Computed values

When Sb substituting for Te (site 3 of 3) in Mo4SSe4Te3 [Pm] (1 in 6) is calculated with LDA, the calculated widest DOS gap near the Fermi level EF is 0.387 eV and the calculated HOMO-LUMO gap is 0.000 eV. When orthorhombic Co2P (001) (6.5 Å film) is calculated with PBEsol, the DOS near EF (about ±0.2 eV) is 1.349 states/eV per atom. We ran MEAM (force field) on face-centered cubic Co (111) (12.2 Å film) and found that its surface energy γ is 1.92 J m⁻². Measurements on Co (Fm-3m) find a mean surface energy of 1.95 J/m² (solid-vapour, near melting point). When Ni2GeSi (010) [No. 11] (3.4 Å film) is calculated with PBEsol, the work function is 4.52 eV. We ran PET-OMat-S (machine-learned potential) on CaSiGe [No. 160] and found that its shear modulus (VRH average) is 41.15 GPa, its Young's modulus E in the Hill approximation is 98.11 GPa, its C11 is 111.3 GPa, its C12 is 28.17 GPa, its C13 is 22.29 GPa and its C33 is 109.8 GPa. When SnCuNi2 (100) [No. 40] (4.2 Å film) is calculated with BLYP, the work function is 4.26 eV. We ran B3LYP on a neutral vacancy on the Mg sublattice in wurtzite MgTe (under -0.75% of biaxial strain in the (0001) plane, 36-atom cell) and found that its largest atomic spin magnetic moment is 0.275 Bohr magnetons. We ran PBEsol on As substituting for Si (site 1 of 2) in hR6-CaSi2 (1 in 16) and found that its a is 3.866 Å, its c is 29.82 Å, its average of the 3 shortest interatomic distances from the doping site is 2.443 Å and its relative variation of the volume per atom is 0.608 %.